Simulation summary

Crystal  Space group  System  Functional  Remark  Result
clean α-Al₂O₃(0001) surface  -  C atom (in C2H6N; bonded to 3 H and N; one of 2 alike) of the adsorbed product of the step SiMe3(NMe2) → SiMe3* + NMe2*, coverage 0.73 per nm²  PBEsol ΔSCF on r²SCAN+rVV10 geometries  not checked against measurements; the product may have lower forms  core-level C 1s binding-energy shift (relative to C bonded to 3 H and N in gaseous SiMe3(NMe2)) -1.83 eV
bare CoSi₂(111) slab whose topmost trilayer is Si–Co–Si  -  C atom (bonded to 3 H and C; one of 4 alike) of intact adsorbed Zr(NEtMe)4, coverage 0.91 per nm²  RPBE ΔSCF on r²SCAN+rVV10 geometries  not checked against measurements  core-level C 1s binding-energy shift (relative to C bonded to 3 H and C in gaseous Zr(NEtMe)4, after adding the adsorbate-free surface's work function) 0.11 eV
SiO₂ (amorphous, Si-CH₃ coverage 4.1 nm⁻²)  -  C atom (in a molecule with no bond to the surface; bonded to 4 C) of intact adsorbed dicobalt hexacarbonyl tert-butylacetylene, coverage 0.69 per nm²  r²SCAN ΔSCF on r²SCAN+rVV10 geometries  not checked against measurements; one small patch, and a learned potential made the glass  core-level C 1s binding-energy shift (relative to C bonded to 4 C in gaseous CCTBA) -0.97 eV; initial-state part of the C 1s shift (relative to C bonded to 4 C in gaseous CCTBA) -0.44 eV; final-state (screening) part of the C 1s shift (relative to C bonded to 4 C in gaseous CCTBA) -0.53 eV
clean β-Si₃N₄(10-10) surface  -  C atom (in CH3; bonded to 3 H, and to Si of the surface) of reacted AlMe2Cl (split into CH3Al (on N), CH3 (on Si) and Cl (on Si)), coverage 0.76 per nm²  r²SCAN ΔSCF on r²SCAN+rVV10 geometries  not checked against measurements; other products may be lower  core-level C 1s binding-energy shift (relative to C bonded to 3 H and Al in gaseous AlMe2Cl) 0.14 eV; initial-state part of the C 1s shift (relative to C bonded to 3 H and Al in gaseous AlMe2Cl) 1.14 eV; final-state (screening) part of the C 1s shift (relative to C bonded to 3 H and Al in gaseous AlMe2Cl) -1.00 eV
hydrogen-passivated Si(110) surface with one H per outermost Si atom  -  C atom (in C2H5; bonded to 3 H and C) of reacted C2H4 (turned into C2H5 (with H from the slab, on Si)), coverage 0.80 per nm²  PBEsol ΔSCF on r²SCAN+rVV10 geometries  not checked against measurements; other products may be lower  core-level C 1s binding-energy shift (relative to C bonded to 2 H and C in gaseous C2H4) -1.51 eV
hydroxylated anatase TiO2(001), with 4.7 terminal OH per nm²  -  C atom (bonded to 2 H, C and S) of intact adsorbed EtSH, coverage 0.78 per nm²  HSE06 ΔSCF on r²SCAN+rVV10 geometries  not checked against measurements; the real surface's full reconstruction is left out  core-level C 1s binding-energy shift (relative to C bonded to 2 H, C and S in gaseous EtSH) -0.60 eV
hydroxylated monoclinic HfO2(-111), with 2.3 terminal OH and 2.3 bridging OH per nm²  -  C atom (bonded to 2 H, C and Al; C-C 1.54 Å, C-Al 2.01 Å) of intact adsorbed AlEt3, coverage 0.76 per nm²  HSE06 ΔSCF on r²SCAN+rVV10 geometries  not checked against measurements; a bond of the surface opens  core-level C 1s binding-energy shift (relative to C bonded to 2 H, C and Al in gaseous AlEt3) -1.22 eV
clean RuAl(110)  -  C atom (in C4F3; bonded to C, and to 2 Ru and Al of the surface) of reacted hexafluorobutadiene (split into 3 × F (on Al and Ru) and C4F3 (on Al and Ru)), coverage 1.00 per nm²  PBEsol ΔSCF on r²SCAN+rVV10 geometries  not checked against measurements; other products may be lower  core-level C 1s binding-energy shift (relative to C bonded to 2 F and C in gaseous C4F6, after adding the adsorbate-free surface's work function) -7.62 eV
Cu(111) (clean surface)  -  C atom (bonded to 3 H and Si; one of 3 alike) of intact adsorbed SiMe3Cl, coverage 1.14 per nm²  PBEsol ΔSCF on r²SCAN+rVV10 geometries  not checked against measurements; the hole is probably overscreened in this small cell  core-level C 1s binding-energy shift (relative to C bonded to 3 H and Si in gaseous SiMe3Cl, after adding the adsorbate-free surface's work function) -0.95 eV
(110) surface of molybdenum with a 2×1 superstructure of oxygen in threefold hollows at half-monolayer coverage  -  C atom (in C2H5; bonded to 3 H and C) of reacted AlEt3 (split into C4H10Al (on O) and C2H5 (on Mo)), coverage 0.89 per nm²  RPBE ΔSCF on r²SCAN+rVV10 geometries  not checked against measurements; other products may be lower  core-level C 1s binding-energy shift (relative to C bonded to 3 H and C in gaseous AlEt3, after adding the adsorbate-free surface's work function) -1.18 eV
bare (010) surface of NiSi (space group Pnma, b < a and b < c)  -  C atom (bonded to 3 H and C; 3.0 Å above the adsorbate-free surface's top heavy atom; one of 2 alike) of intact adsorbed AlEt3, coverage 0.89 per nm²  RPBE ΔSCF on r²SCAN+rVV10 geometries  not checked against measurements; the thin slab distorts; the surface is metastable, as it has a lower form; at best metastable, as a reacted form is lower  core-level C 1s binding-energy shift (relative to C bonded to 3 H and C in gaseous AlEt3, after adding the adsorbate-free surface's work function) -1.58 eV
Ru(0001) slab with H adatoms in threefold fcc sites at full monolayer coverage  -  C atom (in C6H16N, which has no bond to the surface; bonded to 3 H and C; one of 3 alike) of reacted NEt3 (turned into C6H16N (with H from the slab, with no bond to the surface)), coverage 0.99 per nm²  PBEsol ΔSCF on r²SCAN+rVV10 geometries  not checked against measurements; other products may be lower; the hole is probably overscreened in this small cell; a charge-transfer final state, so the main line may lie higher  core-level C 1s binding-energy shift (relative to C bonded to 3 H and C in gaseous NEt3, after adding the adsorbate-free surface's work function) 0.78 eV
Co(0001) (clean surface)  -  C atom (in C8H10O2Ru; bonded to O and Ru, and to 3 Co of the surface; one of 2 alike) of the adsorbed product of the step Ru(dmbd)(CO)3 → Ru(dmbd)(CO)2* + CO* (dmbd = 2,3-dimethylbutadiene), coverage 1.19 per nm²  PBEsol ΔSCF on r²SCAN+rVV10 geometries  not checked against measurements; the product may have lower forms  core-level C 1s binding-energy shift (relative to C bonded to O and Ru in gaseous Ru(dmbd)(CO)3, after adding the adsorbate-free surface's work function) -2.40 eV
Ir(111) (clean surface)  -  C atom (bonded to 2 H and 2 C; C-C 1.51 to 1.52 Å) of intact adsorbed BuSH, coverage 0.98 per nm²  r²SCAN ΔSCF on r²SCAN+rVV10 geometries  not checked against measurements  core-level C 1s binding-energy shift (relative to C bonded to 2 H and 2 C in gaseous BuSH, 1.52 and 1.53 Å from its heavy neighbours, after adding the adsorbate-free surface's work function) -0.78 eV; initial-state part of the C 1s shift (relative to C bonded to 2 H and 2 C in gaseous BuSH, 1.52 and 1.53 Å from its heavy neighbours, after adding the adsorbate-free surface's work function) 1.46 eV; final-state (screening) part of the C 1s shift (relative to C bonded to 2 H and 2 C in gaseous BuSH, 1.52 and 1.53 Å from its heavy neighbours, after adding the adsorbate-free surface's work function) -2.24 eV
C  Fd-3m  Y on C's site, charge -1, atom: C with 3 C at 1.47 Å and 1 Y at 1.99 Å, 2.0 Å from the defect  PBEsol ΔSCF on r²SCAN geometries  such values missed their lab check  core-level C 1s binding-energy shift (relative to the perfect crystal) -3.61 eV
w-aluminium nitride  -  (Ge_Al + C_N) complex, charge 0, atom: C with 1 Ge at 1.85 Å and 3 Al at 1.92 to 1.94 Å, part of the defect  PBEsol ΔSCF on r²SCAN geometries  such values missed their lab check  core-level C 1s binding-energy shift (relative to C on N's site at charge -1) 1.42 eV
W(110) (clean surface)  -  C atom (in C6H5S; bonded to H and 2 C, and to W of the surface; C-C 1.44 Å, C-surface W 2.53 Å; one of 2 alike) of reacted PhSH (split into C6H5S (on W) and H (on W)), coverage 0.88 per nm²  r²SCAN ΔSCF on r²SCAN+rVV10 geometries  not checked against measurements; other products may be lower  core-level C 1s binding-energy shift (relative to C bonded to H and 2 C in gaseous PhSH, 1.39 and 1.40 Å from its heavy neighbours, after adding the adsorbate-free surface's work function) -0.58 eV; initial-state part of the C 1s shift (relative to C bonded to H and 2 C in gaseous PhSH, 1.39 and 1.40 Å from its heavy neighbours, after adding the adsorbate-free surface's work function) 2.16 eV; final-state (screening) part of the C 1s shift (relative to C bonded to H and 2 C in gaseous PhSH, 1.39 and 1.40 Å from its heavy neighbours, after adding the adsorbate-free surface's work function) -2.74 eV
bare amorphous InGaZnO4  -  C atom (bonded to H, N and C; one of 2 alike) of intact adsorbed pyridine, coverage 0.86 per nm²  PBEsol ΔSCF on r²SCAN+rVV10 geometries  not checked against measurements; one small patch, and a learned potential made the glass  core-level C 1s binding-energy shift (relative to C bonded to H, N and C in gaseous pyridine) 0.43 eV
hydroxylated (111) surface of bixbyite-type In₂O₃ with a bridging OH coverage of 3.4 nm⁻²  -  C atom (in C2H5S; bonded to 3 H and C) of the adsorbed product of the step OH* + EtSH → SEt* + H2O, coverage 0.56 per nm²  HSE06 ΔSCF on r²SCAN+rVV10 geometries  not checked against measurements; the product may have lower forms  core-level C 1s binding-energy shift (relative to C bonded to 3 H and C in gaseous EtSH) -1.72 eV
adsorbate-free cubic-phase TaN(100) with structural distortion  -  C atom (bonded to 3 H and C) of intact adsorbed EtOH, coverage 0.65 per nm²  r²SCAN ΔSCF on r²SCAN+rVV10 geometries  not checked against measurements; the thin slab distorts; the surface is metastable, as it has a lower form; the slab is probably too thin, so it may be 0.4 eV off; the hole is probably overscreened in this small cell  core-level C 1s binding-energy shift (relative to C bonded to 3 H and C in gaseous EtOH, after adding the adsorbate-free surface's work function) -0.97 eV; final-state (screening) part of the C 1s shift (relative to C bonded to 3 H and C in gaseous EtOH, after adding the adsorbate-free surface's work function) -1.99 eV
clean (-111) face of ZrO₂ in the monoclinic phase  -  C atom (in CHO2; bonded to H and 2 O) of reacted HCOOH (split into CHO2 (on Zr) and H (on O)), coverage 0.75 per nm²  HSE06 ΔSCF on r²SCAN+rVV10 geometries  not checked against measurements; other products may be lower; less sure, as electrons probably drifted into a level that the hole pulls down  core-level C 1s binding-energy shift (relative to C bonded to H and 2 O in gaseous HCOOH) -1.64 eV
bare NiAl(110)  -  C atom (bonded to H and 2 C, and to Ni of the surface) of intact adsorbed hexafluoroacetylacetone (enol), coverage 1.08 per nm²  PBEsol ΔSCF on r²SCAN+rVV10 geometries  not checked against measurements  core-level C 1s binding-energy shift (relative to C bonded to H and 2 C in gaseous Hhfac, after adding the adsorbate-free surface's work function) -2.30 eV
bare C54-TiSi2(001)  -  C atom (bonded to H, O and 2 C) of intact adsorbed AlMe2(OiPr), coverage 0.64 per nm²  r²SCAN ΔSCF on r²SCAN+rVV10 geometries  not checked against measurements; the thin slab distorts; the surface is metastable, as it has a lower form; a bond of the surface opens  core-level C 1s binding-energy shift (relative to C bonded to H, O and 2 C in gaseous AlMe2(OiPr), after adding the adsorbate-free surface's work function) -1.18 eV; initial-state part of the C 1s shift (relative to C bonded to H, O and 2 C in gaseous AlMe2(OiPr), after adding the adsorbate-free surface's work function) 0.75 eV; final-state (screening) part of the C 1s shift (relative to C bonded to H, O and 2 C in gaseous AlMe2(OiPr), after adding the adsorbate-free surface's work function) -1.93 eV
4H-carborundum  -  Ge_Si, 4H polytype, charge 0, on the Si site with 4 C at 1.89 to 1.90 Å, atom: C with 3 Si at 1.87 to 1.88 Å and 1 Ge at 1.96 Å, 2.0 Å from the defect  HSE06 ΔSCF on r²SCAN geometries  such values missed their lab check  core-level C 1s binding-energy shift (relative to the same site in the perfect crystal) 0.04 eV; core-level C 1s binding-energy shift (relative to the mean over C's sites in the perfect crystal) 0.07 eV